DFT results

According to DD-PBE0 on HSE06 geometries, a Ca–Sn defect pair (Ca_Ga–Sn_Ga) in GaN (charge +1, spin 1/2, about C1 symmetry, nucleus: Ga with 4 N at 1.92 to 1.95 Å, 1.95 Å from the atom with the most spin) has a ⁶⁹Ga quadrupolar coupling constant C_Q of 19.2 MHz and a net spin within the atom's Voronoi cell of -0.007 electrons.